BCGeV in R3m, no. 160, 2D slab, 2L; PBE+D3(BJ); N(E) within ~0.2 eV of EF 0.486 states/eV per atom
zeta-Fe2N-type ditungsten carbide (010) surface, slab thickness = 9.1 Å; r²SCAN; N(E) within ~0.2 eV of EF 0.485 states/eV per atom
Ru-Co-Al compound RuCoAl in I4mm, no. 107, (100) slab, slab thickness = 7.1 Å; PBEsol (remark: doubtful); N(E) within ~0.2 eV of EF 1.016 states/eV per atom
TaCu in R-3m, (10-10) surface, 6.4 Å film; PBE; N(E) within ~0.2 eV of EF 0.954 states/eV per atom
GaBi in P4/nmm, (100) surface, 9.3 Å film; BLYP; N(E) within ~0.2 eV of EF 0.446 states/eV per atom
FePd (iron palladium) in R3̄m, no. 166, (112̄0) slab, slab thickness = 9.5 Å; PBE; N(E) within ~0.2 eV of EF 0.897 states/eV per atom; spin polarisation near the Fermi level -64.94 %; largest local spin magnetic moment μ_spin 3.052 μ_B
TiSi (titanium monosilicide) in Fm3̄m, no. 225, (110) slab, slab thickness = 7.1 Å; PBEsol; N(E) within ~0.2 eV of EF 0.909 states/eV per atom
iron titanium sulfide (FeTi₂S₄) in C2/m, no. 12, (001) slab, slab thickness = 10.1 Å; PBEsol (remark: doubtful); N(E) within ~0.2 eV of EF 0.519 states/eV per atom